Computed values

According to PET-OMat-S (machine-learned potential), cubic YCo4Ga [F-43m] (-2% uniaxial strain along [001]) has a lowest optical phonon at the zone centre (negative if imaginary) of 105.4 cm⁻¹.
At the HSE level, monoclinic ordered In0.625Al0.375N [Cm] shows a lowest optical phonon at the zone centre (negative if imaginary) of 74.52 cm⁻¹.
According to GGA-PBEsol, rhombohedral Sc2ZnGeO6 [R-3] has a lowest optical phonon at the zone centre (negative if imaginary) of 122.8 cm⁻¹, a mean electronic relative permittivity of 4.644, a mean lattice thermal conductivity at 300 K of 6.443 W/(m K), a lattice thermal conductivity across the c axis at 300 K of 6.487 W/(m K), a lattice thermal conductivity along the c axis at 300 K of 6.355 W/(m K) and a mean lattice thermal conductivity at 300 K with a single isotope of each element of 6.493 W/(m K).
According to GGA-PBEsol, monoclinic SrZrAs2O8 [C2/m] (at 4 GPa) has a lowest optical phonon at the zone centre (negative if imaginary) of -66.22 cm⁻¹, a mean electronic relative permittivity of 3.520 and a long-wavelength refractive index (mean over directions) of 1.876.
According to EAM (force field), orthorhombic CoNi5 [Cmmm] has a lowest optical phonon at the zone centre (negative if imaginary) of 186.0 cm⁻¹.
At the GGA-PBEsol level, trigonal Li2Nb2Se3Te [P3m1] shows a lowest optical phonon at the zone centre (negative if imaginary) of 42.43 cm⁻¹.
At the SevenNet-l3i5 (machine-learned potential) level, tetragonal Ca2Zn2OSe2F2 [I4/mmm] shows a lowest optical phonon at the zone centre (negative if imaginary) of -76.64 cm⁻¹.
At the GGA-PBEsol level, inverse spinel ferroferric oxide (+3% uniaxial strain along [001]) (remark: doubtful) shows a lowest optical phonon at the zone centre (negative if imaginary) of 165.0 cm⁻¹.
According to GGA-PBEsol, gurimite (barium orthovanadate) (at 12 GPa) has a lowest optical phonon at the zone centre (negative if imaginary) of 51.65 cm⁻¹, a mean electronic relative permittivity of 4.352, a long-wavelength refractive index (mean over directions) of 2.086 and a birefringence (extraordinary less ordinary index) of 0.015.
At the r²SCAN level, KNaLiVTe4 [I-4] shows a lowest optical phonon at the zone centre (negative if imaginary) of 33.91 cm⁻¹.
At the GGA-PBEsol level, orthorhombic Cd5Hg2S6Se [Imm2] (-1% uniaxial strain along [100]) shows a lowest optical phonon at the zone centre (negative if imaginary) of 20.00 cm⁻¹.
According to SevenNet-l3i5 (machine-learned potential), Ta3Ni [Pm-3n] has a lowest optical phonon at the zone centre (negative if imaginary) of 76.71 cm⁻¹.
At the PET-MAD-S 1.6 (machine-learned potential) level, Li2AgF3 [Immm] shows a lowest optical phonon at the zone centre (negative if imaginary) of -196.5 cm⁻¹.
At the GGA-PBEsol level, BaSnTe2 [R-3m] shows a lowest optical phonon at the zone centre (negative if imaginary) of 54.81 cm⁻¹.
At the HSE level, monoclinic Na2In2OSe3 [C2] shows a lowest optical phonon at the zone centre (negative if imaginary) of 61.38 cm⁻¹.
At the LDA level, tetragonal Ba2H2BrI [P4mm] shows a lowest optical phonon at the zone centre (negative if imaginary) of 63.53 cm⁻¹, a mean electronic relative permittivity of 4.636, a long-wavelength refractive index (mean over directions) of 2.153 and a birefringence (extraordinary less ordinary index) of -0.005.
At the PET-OMAD-S (machine-learned potential) level, tetragonal AgCu2VSe4 [P-42m] shows a lowest optical phonon at the zone centre (negative if imaginary) of 57.14 cm⁻¹.
According to r2SCAN+D3(BJ), hexagonal phosphorus trichloride [P63] (at 0.5 GPa) has a lowest optical phonon at the zone centre (negative if imaginary) of 53.76 cm⁻¹.
At the r²SCAN level, monoclinic silver(I) carbonate (+1.5% shear strain between [001] and [010]) shows a lowest optical phonon at the zone centre (negative if imaginary) of 16.39 cm⁻¹.
At the PET-OMat-S (machine-learned potential) level, hexagonal BaTiAs2 [P63/mmc] (on the lattice of BaHfAs2) shows a lowest optical phonon at the zone centre (negative if imaginary) of 53.83 cm⁻¹.
According to rVV10, Hf3SnSe6Te2 [P2/m] has a lowest optical phonon at the zone centre (negative if imaginary) of 16.26 cm⁻¹.
At the GGA-PBEsol level, LuScAu2O6 [P2/m] shows a lowest optical phonon at the zone centre (negative if imaginary) of 45.59 cm⁻¹.
At the GFN1-xTB (tight binding) level, rhombohedral GeBi2Te4 [R-3m] (-0.5% uniaxial strain along [0001]) shows a lowest optical phonon at the zone centre (negative if imaginary) of -150.3 cm⁻¹.
According to HSEsol, orthorhombic Mn2CoSn3 [Cmmm] has a lowest optical phonon at the zone centre (negative if imaginary) of 62.00 cm⁻¹.